r2SCAN+U gives the (010) face of SrMn(SeO3)2 in P21/c (O-terminated, with a half layer of Se, O and SrO beneath, from the bulk band edges) an ionization potential of 6.7 eV.

HSE06 predicts that the (100) face of lacunar spinel GaMo4Se8 (terminated by 4 Se, with 2 Mo beneath, from the bulk band edges) has an ionization potential of 5.5 eV.

HSE06 gives the (100) face of Ba2LaAlSe5 in Cmc21 (Ba2LaAlSe5-terminated, with Ba2LaAlSe5 beneath, from the bulk band edges) an ionization potential of 5.2 eV.

r²SCAN predicts that the (100) face of KNa2CuO2 in I4mm (KNa2CuO2-terminated, with KNa2CuO2 beneath, from the bulk band edges) has an ionization potential of 3.0 eV.

HSE06 predicts that the (010) face of NaLa2IrO6 in P21/c (O-terminated, with O and La beneath, from the bulk band edges) has an ionization potential of 5.4 eV.

r²SCAN predicts that the (010) surface of Li3Sr2NbN4 in Pnnm (ending in half a plane of N over half a plane of Sr, half a plane of N and Li2Nb, from the bulk band edges) has an ionization potential of 4.3 eV.

HSE06 gives the (11-23) face of Ba2Ti7O16 in R-3 (terminated by 2 O, with 3 O beneath, from the bulk band edges) an ionization potential of 6.9 eV.

r2SCAN+rVV10 gives the (100) face of InGa2Cl7 in Pna21 (Cl-terminated, with Cl, Cl and InGa beneath, from the bulk band edges) an ionization potential of 7.0 eV.

r²SCAN gives the (110) surface of Gd3Y13O24 in C2 (ending in Y over GdY2O6, from the bulk band edges) an ionization potential of 5.0 eV.

HSE06 gives the (110) face of Ag2ZnGeTe4 in I-4 (AgGeTe2-terminated, with Te beneath, from the bulk band edges) an ionization potential of 5.0 eV.

HSE06 gives the (10-10) face of Sm2O2Se in P-3m1 (terminated by a half layer of Se, with SmO beneath, from the bulk band edges) (remark: 4f levels left out) an ionization potential of 6.0 eV.

r2SCAN+rVV10 gives the (001) face of In4AsP3 in Amm2 (terminated by a half layer of In, with AsP beneath, from the bulk band edges) an ionization potential of 4.8 eV.

r²SCAN gives the (001) face of RbInP2O7 in P21/c (terminated by a half layer of O, with O beneath, from the bulk band edges) an ionization potential of 7.6 eV.

HSE06 gives the (111) surface of α-Zn2V2O7 in C2/c (ending in O over O, O and ZnV2O, from the bulk band edges) an ionization potential of 9.2 eV.

r²SCAN predicts that the (11-20) face of La4MnOS6 in P63mc (S-terminated, with LaS and La2MnOS2 beneath, from the bulk band edges) has an ionization potential of 6.1 eV.

HSE06 predicts that the (101) face of BaPr2ZnO5 in I4/mcm (terminated by a half layer of O, with Pr beneath, from the bulk band edges) (remark: 4f levels left out) has an ionization potential of 6.0 eV.

HSE06 gives the (11-20) face of In2TeO6 in P321 (terminated by 2 In, with 2 O beneath, from the bulk band edges) an ionization potential of 8.2 eV.

HSE06 gives the (1-10) face of Zn3(HPO4)(SeO3)2·H2O in P-1 (O-terminated, with a half layer of O, a half layer of Se, H, a half layer of O, ZnSe, O and O beneath, from the bulk band edges) an ionization potential of 8.7 eV.

HSE06 predicts that the (101) face of chernovite (YAsO4) (Y-terminated, with 2 O beneath, from the bulk band edges) has an ionization potential of 6.9 eV.

HSE06 gives the (110) face of BaSF in C2/m (Ba-terminated, with F beneath, from the bulk band edges) an ionization potential of 4.3 eV.

r²SCAN gives the (120) face of orthorhombic Cu2MnGeS4 (CuS-terminated, with MnS and S beneath, from the bulk band edges) an ionization potential of 5.1 eV.

r²SCAN gives the (100) surface of LaErS3 in P21/m (ending in S over Er (out of ErS), S (out of ErS) and LaS, from the bulk band edges) (remark: 4f levels left out) an ionization potential of 5.5 eV.

HSE06 gives the (1-10) surface of CoC8O4F4·4H2O in P-1 (ending in half a plane of O over H, from the bulk band edges) an ionization potential of 6.7 eV.

r2SCAN+U gives the (10-1) face of Cs2CrH4F10 in P21/c (F-terminated, with F and H beneath, from the bulk band edges) an ionization potential of 8.1 eV.